DFT results

Crystal  Space group  Case  Functional  ΔE relative to the C2 ordered structure (56% unlike pairs) [meV/atom]
MgZn2O3  C2  C2 order with 50% unlike pairs  DFT-PBE  0.809